Simulation summary

Task: estimate the EAM (force field) result for AgNi2Co3 (P4/mmm) (remark: doubtful: it relaxed to a cell whose proportions differ from the given one's by over 8%).
Answer: shear modulus (Hill average) 53.59 GPa, Young's modulus (Hill average) 144.0 GPa, elastic constant C11 237.3 GPa, elastic constant C12 86.12 GPa, elastic constant C13 139.3 GPa and elastic constant C33 174.0 GPa

Q: What does PET-OMat-S (machine-learned potential) give for BaHBrCl (Pm)?
A: The shear modulus (Hill average) is 7.71 GPa, the Young's modulus (Hill average) is 21.01 GPa, the highest zone-centre vibration of the computed cell is 4257 cm⁻¹, the energy of mixing from BaHBr2 and BaHCl2 in the P2/m structure is 10.76 meV/atom, the Poisson's ratio (Hill average) is 0.363 and the longitudinal speed of sound in a polycrystal is 3.089 km/s.